Q: What does optB88-vdW give for a 2D sheet of Mo₂Te₃S (+2.4% biaxial strain in its plane)?
A: The ΔE vs. the undeformed cell is 14.05 meV atom⁻¹ and the mean in-plane stress (σxx + σyy)/2 (negative in compression) is 2.541 N/m.